DFT results

Calculations on CaIr₂SiPb (I4mm, tetragonal) with PBEsol yield a lowest optical phonon frequency at Γ (imaginary shown as negative) of 93.29 cm⁻¹.
Calculations on the Ti-Ir-Ga compound TiIr₂Ga (Fm3̄m, cubic) with PET-OMat-S (machine-learned potential) yield a lowest optical phonon frequency at Γ (imaginary shown as negative) of 83.73 cm⁻¹.
Calculations on W₃VCN (Imm2, orthorhombic) with PET-MAD-S 1.6 (machine-learned potential) yield a lowest optical phonon frequency at Γ (imaginary shown as negative) of 96.50 cm⁻¹.
With MACE-MPA-0 (machine-learned potential), we obtain for the Sr-Cu-Ga compound SrCuGa₃ (I4mm, tetragonal) a lowest optical phonon frequency at Γ (imaginary shown as negative) of 78.30 cm⁻¹.
Calculations on BaAgPO₄ (I4̄, tetragonal) with PBEsol yield a lowest optical phonon frequency at Γ (imaginary shown as negative) of -39.27 cm⁻¹, a one-third of the trace of the high-frequency dielectric tensor of 2.927, a zero-frequency electronic refractive index (directional average) of 1.711 and a birefringence Δn (n_e − n_o) of -0.032.
Calculations on the Na-Pt compound Na₂Pt (Fm3̄m, cubic) with PBEsol yield a lowest optical phonon frequency at Γ (imaginary shown as negative) of 147.4 cm⁻¹.
With Stillinger-Weber (force field), we obtain for HgZn₄SeTe₄ (Cm, monoclinic) ((001) plane strained biaxially by +1.5%, remaining dimensions unchanged) a lowest optical phonon frequency at Γ (imaginary shown as negative) of 41.89 cm⁻¹.
With MACE-MPA-0 (machine-learned potential), we obtain for In3Al3P2Sb4 (P3m1) (on the lattice of Ga3Al3P2Sb4) a lowest optical phonon frequency at Γ (imaginary shown as negative) of 26.23 cm⁻¹.
With r2SCAN, we obtain for beryllium mercury zinc sulfide (Be₂HgZnS₄) (Cm, monoclinic) a lowest optical phonon frequency at Γ (imaginary shown as negative) of 37.36 cm⁻¹.
With HSE12s, we obtain for TiCu3 (Pm-3m) (remark: doubtful) a lowest optical phonon frequency at Γ (imaginary shown as negative) of 98.77 cm⁻¹.
Calculations on the Nb-Mn-In compound NbMn₄In (F4̄3m, cubic) with HSE06 yield a lowest optical phonon frequency at Γ (imaginary shown as negative) of -49.34 cm⁻¹.
With MACE-MPA-0 (machine-learned potential), we obtain for MnRhCoSi (F-43m) a lowest optical phonon frequency at Γ (imaginary shown as negative) of 191.6 cm⁻¹.
With rVV10, we obtain for hcp argon (P6₃/mmc, hexagonal) a lowest optical phonon frequency at Γ (imaginary shown as negative) of 50.48 cm⁻¹.
With LDA, we obtain for 1T-zirconium(IV) telluride (P3̄m1, trigonal) (under uniaxial strain of +3% in the [112̄0] direction, other dimensions fixed) a lowest optical phonon frequency at Γ (imaginary shown as negative) of 102.7 cm⁻¹.
Calculations on Ba4BiTaO8 (Cmmm) with PBEsol yield a lowest optical phonon frequency at Γ (imaginary shown as negative) of -109.5 cm⁻¹, a one-third of the trace of the high-frequency dielectric tensor of 5.010 and a zero-frequency electronic refractive index (directional average) of 2.238.
Calculations on corundum-type diindium trisulfide (+3% shear deformation between [0001] and [11̄00]) with r2SCAN yield a lowest optical phonon frequency at Γ (imaginary shown as negative) of 64.12 cm⁻¹.
With MACE-MPA-0 (machine-learned potential), we obtain for WCuAl (Imma) a lowest optical phonon frequency at Γ (imaginary shown as negative) of 81.36 cm⁻¹.
Calculations on PbZn4Te2Se3 (Cm) with PBEsol yield a lowest optical phonon frequency at Γ (imaginary shown as negative) of 31.99 cm⁻¹, a one-third of the trace of the high-frequency dielectric tensor of 9.051 and a zero-frequency electronic refractive index (directional average) of 3.009.
Calculations on LiAl₃As₂Se₂ (P4̄m2, tetragonal) with r2SCAN yield a lowest optical phonon frequency at Γ (imaginary shown as negative) of 67.23 cm⁻¹, a one-third of the trace of the high-frequency dielectric tensor of 6.091, a zero-frequency electronic refractive index (directional average) of 2.468 and a birefringence Δn (n_e − n_o) of -0.152.
Calculations on stannite Cu2HgGeS4 (I-42m) (+3.38% shear strain between [001] and [110]) with r2SCAN yield a lowest optical phonon frequency at Γ (imaginary shown as negative) of 44.26 cm⁻¹.
With PBEsol, we obtain for BaSrNi4 (Immm) a lowest optical phonon frequency at Γ (imaginary shown as negative) of 77.53 cm⁻¹.
Calculations on β-magnesium pyrovanadate (under uniaxial strain of +1.6% in the [100] direction, other dimensions fixed) with r2SCAN yield a lowest optical phonon frequency at Γ (imaginary shown as negative) of 64.74 cm⁻¹, a one-third of the trace of the high-frequency dielectric tensor of 3.744 and a zero-frequency electronic refractive index (directional average) of 1.935.
With PBEsol, we obtain for the Ba-Au-Zn-Ga compound BaAu₂ZnGa (I4̄m2, tetragonal) a lowest optical phonon frequency at Γ (imaginary shown as negative) of 53.76 cm⁻¹, a phonon-limited basal-plane resistivity at 300 K of 25.63 micro-ohm cm, a c-axis electron-phonon resistivity at 300 K of 66.92 micro-ohm cm, a λ_ep of 0.573 and a mean free path of electrons at 300 K of 5.092 nm.
Calculations on hcp titanium (+1.2% biaxial strain parallel to (101̄0)) with HSE06 yield a lowest optical phonon frequency at Γ (imaginary shown as negative) of 34.98 cm⁻¹.